{"compound": "Tl2SiS3", "space_group": "#2", "system": "Tl self-interstitial", "method": "r2SCAN+rVV10 with HSE06 band edges", "number of unpaired spins in charge state +1": 0.00, "number of unpaired spins in charge state 0": 1}
{"compound": "delta-uranium trioxide", "system": "vacancy on the U sublattice, in equilibrium with the phases into which the crystal would decompose", "method": "r2SCAN with HSE06 band edges", "remark": "The perfect crystal gains by a distortion that a defect or a carrier set off in another calculation, so it is probably unstable at 0 K, and these numbers are for the undistorted form", "defect formation energy at the valence band maximum (q = +1) [eV]": 5.34, "defect formation energy at the valence band maximum (q = -1) [eV]": 8.65, "defect formation energy at the valence band maximum (q = -2) [eV]": 9.57, "defect formation energy at the valence band maximum (q = -3) [eV]": 11.56, "defect formation energy at the valence band maximum (q = -4) [eV]": 13.65, "defect formation energy at the valence band maximum (q = -6) [eV]": 17.23}
{"compound": "Ba2YFe3O8(101) surface", "space_group": "#123", "system": "outermost layer O, subsurface BaFe, from the bulk band edges", "method": "DFT-HSE06", "ionisation energy [eV]": 4.5}
{"compound": "Zr2InC MAX phase", "space_group": "P63/mmc", "system": "neutral C vacancy, C-rich", "method": "DFT-r2SCAN", "energy of formation [eV]": 3.6}
{"compound": "In4Te3Se", "space_group": "#31", "method": "DFT-HSE06", "calculated Eg (monolayer) [eV]": 1.48}
{"compound": "ZrTi3N4", "space_group": "#221", "system": "N vacancy diffusion, path: the easiest", "method": "r2SCAN on a learned potential's paths", "migration barrier Em [eV]": 2.68}
{"compound": "chalcopyrite cadmium germanium arsenide", "system": "antisite Ge on the Cd sublattice", "method": "r2SCAN+rVV10 with HSE06 band edges", "remark": "further charges may be stable", "(+/2+) charge transition level above the VBM [eV]": 0.39, "(+/2+) charge transition level below the CBM [eV]": 0.14}
{"compound": "cubic indium oxide", "system": "Mg on the In site complexed with Mg on the In site", "method": "DFT-HSE06", "remark": "the host may rearrange around Mg_In–Mg_In(+1)", "total magnetic moment in charge state +1 [μ_B]": 1}
{"compound": "B2 iron rhodium", "system": "dilute Cu impurity", "method": "DFT-r2SCAN", "remark": "it replaces Fe; with a chemical potential of -0.46 eV for the replaced atom", "solution energy E_sol (elemental solute reference) [eV]": -0.47}
{"compound": "Sr4Ti5Si4O22(20-1) surface", "space_group": "#12", "system": "outermost layer half a layer of Ti, subsurface 2 O", "method": "DFT-r2SCAN", "calculated surface band gap [eV]": 2.15}
{"compound": "Ba2ZnTeO6(100) surface", "space_group": "#225", "system": "outermost layer O, subsurface 2 Ba, from the bulk band edges", "method": "DFT-HSE06", "ionisation energy [eV]": 4.8}
{"compound": "BiScO4", "space_group": "#65", "system": "Bi self-interstitial", "method": "r2SCAN with HSE06 band edges", "(4+/5+) charge transition level below the CBM [eV]": 0.88, "(3+/4+) charge transition level above the VBM [eV]": 0.87, "(3+/4+) charge transition level below the CBM [eV]": 0.88, "(2+/3+) charge transition level above the VBM [eV]": 1.64, "(2+/3+) charge transition level below the CBM [eV]": 0.11, "(+/2+) charge transition level above the VBM [eV]": 1.70}
{"compound": "HfMn6Ge6", "space_group": "#191", "system": "dilute P impurity", "method": "DFT-r2SCAN", "remark": "it replaces Ge; with a chemical potential of 0.0 eV for the replaced atom", "solution energy E_sol (elemental solute reference) [eV]": -0.63}
{"compound": "ceria (CeO2)", "space_group": "#225", "system": "Sc on the Ce site complexed with a vacancy on the O sublattice", "method": "DFT-HSE06", "binding energy Eb for (Sc(Ce)-V(O))^{••} formed from Sc(Ce)^{×} + V(O)^{••} (energy cost of separating the pair) [eV]": 0.67, "binding energy Eb for (Sc(Ce)-V(O))^{•} formed from Sc(Ce)′ + V(O)^{••} (energy cost of separating the pair) [eV]": 0.77}
{"compound": "Li3DySb2", "space_group": "P-3m1", "system": "Sn on Sb's site, in the growth that favours it most", "method": "r2SCAN with HSE06 band edges", "remark": "further charges may be stable", "defect formation energy at the valence band maximum (q = -1) [eV]": 0.14}
{"compound": "ScTiO3(0001) surface", "space_group": "#148", "system": "outermost layer Sc, subsurface 3 O, from the bulk band edges", "method": "DFT-HSE06", "electron affinity χ [eV]": 3.9}
{"compound": "GaTi2V2Se8(011) surface", "space_group": "#44", "system": "outermost layer Ga, subsurface Se, from the bulk band edges", "method": "DFT-HSE06", "ionisation energy [eV]": 5.9}
{"compound": "PrRhGe3(101) surface", "space_group": "#107", "system": "outermost layer Pr, subsurface Ge", "method": "DFT-r2SCAN", "WF [eV]": 2.5}
{"compound": "YSn2(001) surface", "space_group": "#63", "system": "outermost layer YSn2, subsurface YSn2", "method": "DFT-r2SCAN", "isotropic part of the surface stress tensor (positive for tension) [N/m]": 1.4}
{"compound": "Mg3BN3", "space_group": "P63/mmc", "system": "Al on Mg's site, site 2b at 0 0 0.25, in the growth that favours it most", "method": "r2SCAN with HSE06 band edges", "defect formation energy at the valence band maximum (q = +1) [eV]": -1.81, "defect formation energy at the valence band maximum (q = 0) [eV]": 0.65, "defect formation energy at the valence band maximum (q = -1) [eV]": 3.78}
{"compound": "La5Ti2O12(100) surface", "space_group": "#12", "system": "outermost layer 4 O, subsurface 2 La", "method": "DFT-r2SCAN", "WF [eV]": 6.0}
{"compound": "alpha-quartz silica", "system": "Ga on the Si site complexed with Zr on the Si site", "method": "DFT-HSE06", "total magnetic moment in charge state 0 [μ_B]": 1, "total magnetic moment in charge state -1 [μ_B]": 0}
{"compound": "Ba4SeS3", "space_group": "#65", "system": "vacancy on the Ba sublattice, site 4j at 0 0.25 0.5, in the growth that favours it most", "method": "r2SCAN+rVV10 with HSE06 band edges", "remark": "further charges may be stable", "defect formation energy at the valence band maximum (q = +3) [eV]": 1.19, "defect formation energy at the valence band maximum (q = +2) [eV]": 1.16, "defect formation energy at the valence band maximum (q = +1) [eV]": 2.22, "defect formation energy at the valence band maximum (q = 0) [eV]": 3.31, "defect formation energy at the valence band maximum (q = -1) [eV]": 3.44, "defect formation energy at the valence band maximum (q = -2) [eV]": 4.50}
{"compound": "B20 ruthenium monosilicide", "system": "vacancy on the Ru sublattice", "method": "DFT-HSE06", "(-/0) charge transition level above the VBM [eV]": 0.01, "(-/0) charge transition level below the CBM [eV]": 0.75, "(2-/-) charge transition level above the VBM [eV]": 0.04, "(2-/-) charge transition level below the CBM [eV]": 0.72}